First-principles data

Compound & Case & Method & Remark & Quadrupole coupling C_Q of ¹⁷O [MHz] & Field-gradient asymmetry η \\
\hline
low-density non-crystalline InGaZnO$_{4}$ (mass density 5.53 g/cm³) & O atom (bonded to 2 In and 1 Zn; 3.56 Å from the defect) at interstitial H (charge -1; as a hydroxyl; nearest metals Ga at 2.4 Å, Ga at 2.5 Å, Zn at 2.5 Å, Zn at 2.7 Å and In at 2.9 Å) & r²SCAN & such values missed their lab check; a learned potential made the glass; metals trap two of the electrons, and in HSE06 such forms are almost never as stable as charge +1; includes a lasting rearrangement of the glass & 4.79 & 0.35 \\